First-principles data

ordered Hf₀.₄Ti₀.₆N [R3̄m], -1% equibiaxial strain in (0001) by PET-OMat-S (machine-learned potential) => energy relative to the unstrained structure 3.005 meV per atom, average in-plane stress (tensile positive) -4.656 GPa
β-YDS [C2/m], uniaxial strain ∥ [001]: +1.6%, transverse dimensions constant by MACE-MPA-0 (machine-learned potential) => energy relative to the unstrained structure 1.959 meV per atom, uniaxial stress σ (positive in tension) 2.897 GPa
GaSbSe₃, two-dimensional crystal, both in-plane lattice constants changed by +1% by DFT (PBE) => energy relative to the unstrained structure 1.808 meV per atom, average in-plane stress (tensile positive) 1.361 N/m
CoCrSi₂ (cobalt chromium silicide) [P2₁], [001], [010] shear strain component = +6.75% by MACE-MPA-0 (machine-learned potential) => energy relative to the unstrained structure 16.84 meV per atom, tangential stress 6.835 GPa
Mg₅Zn₂O₇ (magnesium zinc oxide) [I4/mmm], ε_[001] = -2.4%, uniaxial by rigid-ion Morse (force field) => energy relative to the unstrained structure 4.632 meV per atom, uniaxial stress σ (positive in tension) -6.883 GPa
Li₂PtF₆ (lithium hexafluoroplatinate(IV)) [P4₂/mnm], (001)-plane biaxial strain: +3%, cell clamped out of plane by DFT (PBE) => energy relative to the unstrained structure 6.800 meV per atom, average in-plane stress (tensile positive) 2.839 GPa
MoN (molybdenum mononitride) [P6₃/mmc], -1% equibiaxial strain in (0001) by rSCAN (remark: doubtful: it includes the strain energy of another functional's geometry) => energy relative to the unstrained structure 10.43 meV per atom
InGa₂AlO₆ (indium gallium aluminum oxide) [R3], (0001)-plane biaxial strain: -4.5%, cell clamped out of plane by MACE-MPA-0 (machine-learned potential) => energy relative to the unstrained structure 72.34 meV per atom, average in-plane stress (tensile positive) -27.73 GPa
ordered CsCl₀.₆Br₀.₄ [Cmmm], uniaxial strain ∥ [010]: +2%, transverse dimensions constant by vdW-DF-cx => energy relative to the unstrained structure 1.457 meV per atom, uniaxial stress σ (positive in tension) 0.636 GPa
GeSi3O8 [C2/m], -1% biaxial strain in the (100) plane by PET-MAD-S 1.6 (machine-learned potential) => energy relative to the unstrained structure 2.786 meV per atom, average in-plane stress (tensile positive) -5.562 GPa
BaPbZr2O6 [P4/mmm], +3% uniaxial strain along [110] by DFT (PBEsol) => energy relative to the unstrained structure 8.248 meV per atom, uniaxial stress σ (positive in tension) 6.273 GPa
Cs₆AuCuO₂ (cesium gold copper oxide) [P6̄m2], -0.5% equibiaxial strain in (0001) by MACE-MPA-0 (machine-learned potential) => energy relative to the unstrained structure 0.159 meV per atom, average in-plane stress (tensile positive) -0.139 GPa
Li₂CdZnF₆ (lithium cadmium zinc fluoride) [R3], uniaxial strain ∥ [112̄0]: +2.4%, transverse dimensions constant by WC => energy relative to the unstrained structure 2.055 meV per atom, uniaxial stress σ (positive in tension) 2.437 GPa
Sn₃PtS₈ (tin platinum sulfide) [R3̄m], -0.8% equibiaxial strain in (0001) by DFT (PBE) => energy relative to the unstrained structure 1.027 meV per atom, average in-plane stress (tensile positive) -0.719 GPa
Sb₂SSeTe, two-dimensional crystal, both in-plane lattice constants changed by +4.5% by MACE-MPA-0 (machine-learned potential) => energy relative to the unstrained structure 23.83 meV per atom, average in-plane stress (tensile positive) 2.679 N/m
TiVGe₄ (titanium vanadium germanide) [F222], uniaxial strain ∥ [100]: +1.6%, transverse dimensions constant by PET-MAD-S 1.6 (machine-learned potential) => energy relative to the unstrained structure 2.202 meV per atom, uniaxial stress σ (positive in tension) 2.850 GPa
RuNbO₄ (ruthenium niobium oxide) [Cmmm], +2% equibiaxial strain in (001) by SevenNet-0 (machine-learned potential) => energy relative to the unstrained structure 5.465 meV per atom, average in-plane stress (tensile positive) 3.738 GPa
LaYO₃ (lanthanum yttrium oxide) [P3m1], ε_[11̄00] = +2.4%, uniaxial by DFT-LDA => energy relative to the unstrained structure 1.552 meV per atom, uniaxial stress σ (positive in tension) 1.378 GPa
InGaP2 [P3m1], +1.5% biaxial strain in the (0001) plane by PET-OMat-S+D3(BJ) (machine-learned potential) => energy relative to the unstrained structure 4.792 meV per atom, average in-plane stress (tensile positive) 2.205 GPa
Sn₃GeSi₂N₈ [Imm2], [001], [010] shear strain component = +1.12% by MACE-MPA-0+D3(BJ) (machine-learned potential) => energy relative to the unstrained structure 0.608 meV per atom, tangential stress 1.582 GPa
Pb₃Zr₂TiO₉ (lead zirconium titanium oxide) [Amm2], -0.5% equibiaxial strain in (001) by SevenNet-l3i5+D3(BJ) (machine-learned potential) => energy relative to the unstrained structure 0.554 meV per atom, average in-plane stress (tensile positive) -1.262 GPa
ordered Ge₀.₆₂₅Si₀.₃₇₅ [P3m1], ε_[11̄00] = +2.4%, uniaxial by GFN1-xTB (tight binding) => energy relative to the unstrained structure 4.227 meV per atom, uniaxial stress σ (positive in tension) 2.413 GPa
BaPb2Zr3O9 [Amm2], +3% uniaxial strain along [100] by DFT (PBEsol) => energy relative to the unstrained structure 8.561 meV per atom, uniaxial stress σ (positive in tension) 6.362 GPa
gaspéite (nickel(II) carbonate), ε_[112̄0] = -1%, uniaxial by PET-OMat-S (machine-learned potential) => energy relative to the unstrained structure 0.699 meV per atom, uniaxial stress σ (positive in tension) -2.357 GPa
BaSiO₃ (barium metasilicate) [Amm2], +2% equibiaxial strain in (001) by MACE-MPA-0 (machine-learned potential) => energy relative to the unstrained structure 7.888 meV per atom, average in-plane stress (tensile positive) 4.376 GPa
ordered Mg₀.₂₅Zn₀.₇₅O [P3m1], -2.4% equibiaxial strain in (0001) by rigid-ion Morse (force field) => energy relative to the unstrained structure 7.978 meV per atom, average in-plane stress (tensile positive) -4.752 GPa
Ru₄Pt intermetallic [P3̄m1], -3% equibiaxial strain in (0001) by PET-OMat-S (machine-learned potential) => energy relative to the unstrained structure 51.93 meV per atom, average in-plane stress (tensile positive) -21.30 GPa
wurtzite aluminum antimonide, ε_[0001] = -0.75%, uniaxial by revPBE+D3(BJ) => energy relative to the unstrained structure 0.544 meV per atom, uniaxial stress σ (positive in tension) -0.832 GPa
hexagonal-diamond germanium [P6₃/mmc], -1% equibiaxial strain in (0001) by PBE+rVV10L => energy relative to the unstrained structure 2.413 meV per atom, average in-plane stress (tensile positive) -1.656 GPa
ZrGeO₄ (zirconium germanate) [I4₁/a], (110)-plane biaxial strain: +2.4%, cell clamped out of plane by rigid-ion Morse (force field) => energy relative to the unstrained structure 19.00 meV per atom, average in-plane stress (tensile positive) 11.17 GPa
TaNb2N3 [R32], -2% biaxial strain in the (0001) plane by PET-MAD-S 1.6 (machine-learned potential) => energy relative to the unstrained structure 18.10 meV per atom, average in-plane stress (tensile positive) -13.66 GPa
MoTiS₂Se₂ [P3m1], ε_[11̄00] = -1%, uniaxial by PBE+D3(BJ) => energy relative to the unstrained structure 0.924 meV per atom, uniaxial stress σ (positive in tension) -1.470 GPa